DFT results

We ran r2SCAN+rVV10 with HSE06 band edges on a bilayer with PdSe$_2$ on top of HfNBr and found that its E$_c$(PdSe$_2$) - E$_c$(HfNBr) is 0.330 eV.

We ran r2SCAN+rVV10 with HSE06 band edges on a bilayer with InSe on top of CdI$_2$ and found that its E$_c$(InSe) - E$_c$(CdI$_2$) is -0.517 eV.

When WTeSe on MoSeS is calculated with r2SCAN+rVV10 with HSE06 band edges, the E$_c$(WTeSe) - E$_c$(MoSeS) is 0.417 eV.

When a bilayer with LaOI on top of PdSe$_2$ is calculated with r2SCAN+rVV10 with HSE06 band edges, the E$_c$(LaOI) - E$_c$(PdSe$_2$) is 1.19 eV.

When ZrSSe on PdSe2 is calculated with r2SCAN+rVV10 with HSE06 band edges, the E$_c$(ZrSSe) - E$_c$(PdSe$_2$) is -1.14 eV.

We ran r2SCAN+rVV10 with HSE06 band edges on a bilayer with WTe$_2$ on top of MoS$_2$ and found that its E$_c$(WTe$_2$) - E$_c$(MoS$_2$) is 0.517 eV.

When a bilayer with YOI on top of HfS$_3$ is calculated with r2SCAN+rVV10 with HSE06 band edges, the E$_c$(YOI) - E$_c$(HfS$_3$) is 2.22 eV.

We ran r2SCAN+rVV10 with HSE06 band edges on SnSe2 on SnS (remark: unreliable, as it has next to no gap) and found that its E$_c$(SnSe$_2$) - E$_c$(SnS) is -1.49 eV.

When MoO3 on BiOBr is calculated with r2SCAN+rVV10 with HSE06 band edges, the E$_c$(MoO$_3$) - E$_c$(BiOBr) is -1.78 eV.

We ran r2SCAN+rVV10 with HSE06 band edges on a bilayer with GaGeTe on top of MoSeS and found that its E$_c$(GaGeTe) - E$_c$(MoSeS) is 0.540 eV.

We ran r2SCAN+rVV10 with HSE06 band edges on a bilayer with MoSi$_2$N$_4$ on top of SnSb$_2$Te$_4$ and found that its E$_c$(MoSi$_2$N$_4$) - E$_c$(SnSb$_2$Te$_4$) is 0.797 eV.

We ran r2SCAN+rVV10 with HSE06 band edges on a bilayer with YOI on top of MoSi$_2$N$_4$ and found that its E$_c$(YOI) - E$_c$(MoSi$_2$N$_4$) is 1.15 eV.

When a bilayer with WS$_2$ on top of MoS$_2$ is calculated with r2SCAN+rVV10 with HSE06 band edges, the E$_c$(WS$_2$) - E$_c$(MoS$_2$) is 0.358 eV.

We ran r2SCAN+rVV10 with HSE06 band edges on CaFI on CdI2 and found that its E$_c$(CaFI) - E$_c$(CdI$_2$) is 1.76 eV.

We ran r2SCAN+rVV10 with HSE06 band edges on a bilayer with PtSe$_2$ on top of WS$_2$ and found that its E$_c$(PtSe$_2$) - E$_c$(WS$_2$) is -0.310 eV.

When a bilayer with MoTe$_2$ on top of BiClTe is calculated with r2SCAN+rVV10 with HSE06 band edges, the E$_c$(MoTe$_2$) - E$_c$(BiClTe) is 0.707 eV.

When a bilayer with Mo$_x$W$_{1-x}$Te$_2$ (x = 0.75) on top of PtSeS is calculated with r2SCAN+rVV10 with HSE06 band edges, the E$_c$(Mo$_{0.75}$W$_{0.25}$Te$_2$) - E$_c$(PtSeS) is 0.783 eV.

When a bilayer with Mo$_x$W$_{1-x}$Se$_2$ (x = 0.25) on top of ZrSSe is calculated with r2SCAN+rVV10 with HSE06 band edges, the E$_c$(Mo$_{0.25}$W$_{0.75}$Se$_2$) - E$_c$(ZrSSe) is 1.29 eV.

We ran r2SCAN+rVV10 with HSE06 band edges on a bilayer with YOBr on top of GeBi$_2$Te$_4$ and found that its E$_c$(YOBr) - E$_c$(GeBi$_2$Te$_4$) is 2.51 eV.

We ran r2SCAN+rVV10 with HSE06 band edges on a bilayer with MoTeSe on top of Mo$_x$W$_{1-x}$Se$_2$ (x = 0.75) and found that its E$_c$(MoTeSe) - E$_c$(Mo$_{0.75}$W$_{0.25}$Se$_2$) is -0.407 eV.

When a bilayer with WSeTe on top of Mo$_x$W$_{1-x}$S$_2$ (x = 0.75) is calculated with r2SCAN+rVV10 with HSE06 band edges, the E$_c$(WSeTe) - E$_c$(Mo$_{0.75}$W$_{0.25}$S$_2$) is 0.859 eV.

We ran r2SCAN+rVV10 with HSE06 band edges on a bilayer with Mo$_x$W$_{1-x}$S$_2$ (x = 0.5) on top of MgAl$_2$S$_4$ and found that its E$_c$(Mo$_{0.5}$W$_{0.5}$S$_2$) - E$_c$(MgAl$_2$S$_4$) is -1.05 eV.

When LaOCl on InSe is calculated with r2SCAN+rVV10 with HSE06 band edges, the E$_c$(LaOCl) - E$_c$(InSe) is 1.91 eV.

When WSe2 on PtTeSe is calculated with r2SCAN+rVV10 with HSE06 band edges, the E$_c$(WSe$_2$) - E$_c$(PtTeSe) is 0.921 eV.